{"compound": "Ga₆Ag₅O₁₂", "space_group": "P-3m1, No. 164", "system": "neutral O-site vacancy (V_O), oxygen chemical potential at its upper limit", "method": "r2SCAN meta-GGA", "defect formation energy [eV]": 0.12}
{"compound": "Ti₅ScN₄", "space_group": "P-1, No. 2", "system": "(111)-oriented surface", "method": "r2SCAN meta-GGA", "surface energy [J/m²]": 1.71}
{"compound": "In₃Ga₈CmF₃₆", "space_group": "P321, No. 150", "method": "r2SCAN meta-GGA", "energy of formation [eV per atom]": -2.96}
{"compound": "SnPd₂Ca₂", "space_group": "P4/mbm, No. 127", "system": "NSP calculation", "method": "r2SCAN meta-GGA", "density [g/cm³]": 6.12, "cohesive energy [eV/atom]": 3.86, "states at Fermi level [per eV per atom]": 0.372}
{"compound": "Ge₁₅P₈Te₃Br", "space_group": "Pm-3n, No. 223", "method": "r²SCAN+rVV10", "energy of formation [eV per atom]": -0.03}
{"compound": "SnSrN₂", "space_group": "I-42d, No. 122", "method": "r2SCAN meta-GGA", "energy of formation [eV per atom]": -0.49}
{"compound": "PdRuSbTe3", "space_group": "Pca21", "method": "r²SCAN+rVV10", "net moment [μB per atom]": 0.00}
{"compound": "Be₂MgN₂", "space_group": "P-3m1, No. 164", "system": "(01-11)-oriented surface", "method": "r2SCAN meta-GGA", "ionization potential [eV]": 4.10}